Q: What does r2SCAN on HSE06 geometries give for N on C's site next to interstitial H in C (space group Fd-3m) (charge +1, spin 1/2, about C3v symmetry, nucleus: C with 4 C at 1.52 to 1.55 Å, 2.27 Å from the atom with the most spin, mean of 3 alike) (remark: in a test radical the isotropic part was over 25% off the all-electron value)?
A: The ¹³C isotropic hyperfine parameter a_iso is 28.4 MHz and the ¹³C anisotropic hyperfine parameter b (A∥ = a + 2b) is 4.69 MHz.